Ba₂MnZn₂As₂O₂ (space group I4/mmm) (spins alternating (001) planes) was studied in hybrid DFT (HSE06), where its theoretical bandgap equals 0.00 eV.
Within DFT (LDA), Ti6O (space group P-31m) (-1% uniaxial strain along [0001]) is found to have a mean density of states in a window of roughly ±0.2 eV centred on EF of 0.769 states/eV per atom.